Computed values

formula  symmetry  case  method  strain energy [meV per atom]  tension-positive uniaxial stress [GPa]
orthorhombic Ca2Si  Pnma  -1% uniaxial strain along [010]  DFT (PBEsol)  0.495  -0.564